DFT results

## monoclinic hafnia, C-Sn pair (C(O)–Sn(Hf)), O site with Hf coordination number 3 and average bond distance 2.08 Å, supercell moment 0 μB for charge +2, 1 μB for charge +1, metastable atomic arrangement for charge +1
DFT-r2SCAN results
remark: it has rearranged away from the named sites; one charge is never the lowest (negative U); this method missed its lab check
(+2/+1) charge transition level above the VBM: 3.86 eV
(+2/+1) charge transition level below the CBM: 0.73 eV

## periclase (magnesium oxide), Ni substitutional on Mg, minimum-energy configuration at every charge state
DD-r²SCAN results
remark: not checked against measurements
(0/−1) charge transition level above the VBM: 7.25 eV
pressure derivative of the (0/-1) level position above the valence-band maximum: 28 meV/GPa
pressure coefficient of the depth of the (0/-1) charge transition level below the conduction band edge: 37 meV/GPa

## orthorhombic silicon carbodiimide nitride (Aea2), Nb substitutional on Si
DD-RSH-CAM results
remark: less sure for a partly filled d or f shell; this method missed its lab check
(+1/0) charge transition level above the VBM: 3.40 eV
(+1/0) charge transition level below the CBM: 4.06 eV
(0/−1) charge transition level above the VBM: 4.83 eV
(0/−1) charge transition level below the CBM: 2.63 eV

## hexagonal lanthana (P-3m1), N substitutional on O, spin-polarized, total moment 2 μB at charge state +3 and 1 μB at charge state +2
DD-r²SCAN results
remark: one charge is never the lowest (negative U)
(+3/+2) charge transition level above the VBM: 2.03 eV
(+3/+2) charge transition level below the CBM: 4.00 eV

## α-aluminum oxide, Ca-Zr pair (Ca(Al)–Zr(Al)), minimum-energy configuration at every charge state
DD-r²SCAN results
remark: not checked against measurements
(0/−1) charge transition level above the VBM: 7.65 eV
pressure derivative of the (0/-1) level position above the valence-band maximum: 16 meV/GPa
pressure coefficient of the depth of the (0/-1) charge transition level below the conduction band edge: 35 meV/GPa

## zinc-blende gallium phosphide (F-43m), Mn interstitial
DD-RSH-CAM results
remark: a lower state may be missing; less sure for a partly filled d or f shell; this method missed its lab check
(+2/+1) charge transition level above the VBM: 1.77 eV
(+2/+1) charge transition level below the CBM: 0.54 eV
(+1/0) charge transition level above the VBM: 2.11 eV
(+1/0) charge transition level below the CBM: 0.20 eV

## 4H-silicon carbide, complex of a Cl substitutional on C and a vanadium substitutional on Si, on the quasi-cubic site of C and the quasi-cubic site of Si, net spin 3 μB at charge +1 and 2 μB at charge 0
HISS results
remark: the spin is unsure; this method missed its lab check
(+1/0) charge transition level above the VBM: 3.09 eV
(+1/0) charge transition level below the CBM: 0.59 eV

## alpha-gallium(III) oxide (R-3c), Sr substitutional on Ga
DD-RSH-CAM results
remark: the host's gap may be too wide; this method missed its lab check
(+1/−1) charge transition level above the VBM: 2.01 eV
(+1/−1) charge transition level below the CBM: 3.88 eV

## c-silicon, S-N pair (S(Si)–N(i)), minimum-energy configuration at every charge state
DD-r²SCAN results
(+1/0) charge transition level above the VBM: 1.01 eV
pressure derivative of the (+1/0) level position above the valence-band maximum: -5 meV/GPa
pressure coefficient of the depth of the (+1/0) charge transition level below the conduction band edge: -12 meV/GPa

## tetragonal STO, Hg substitutional on Ti, total spin moment of 1 μB in the +1 charge state and 0 μB in the 0 charge state, with a metastable structure in the +1 charge state
HISS results
remark: one charge is never the lowest (negative U); depends on the cell's size; may include a distortion of the host itself; this method missed its lab check
(+1/0) charge transition level above the VBM: 1.43 eV
(+1/0) charge transition level below the CBM: 2.62 eV

## an adatom of F on free-standing monolayer 2H-WTe2
r²SCAN+rVV10 + SOC results
remark: a carrier spreads over the cell; one charge is never the lowest in HSE06 (negative U); such values missed their lab check
(+1/0) charge transition level above the VBM: -0.09 eV
(+1/0) charge transition level below the CBM: 0.94 eV
position of the +1/0 defect transition level relative to E_vac: -4.68 eV
(0/−1) charge transition level above the VBM: 0.21 eV
(0/−1) charge transition level below the CBM: 0.65 eV
position of the 0/-1 defect transition level relative to E_vac: -4.38 eV

## cubic ordered Ga0.25Al0.75P (P-43m), C substitutional on Al, atomically ordered alloy
DFT-HSE06 results
remark: a charge may not be stable; this method missed its lab check
(+1/0) charge transition level above the VBM: 1.76 eV
(+1/0) charge transition level below the CBM: 0.55 eV
(0/−1) charge transition level above the VBM: 1.80 eV
(0/−1) charge transition level below the CBM: 0.51 eV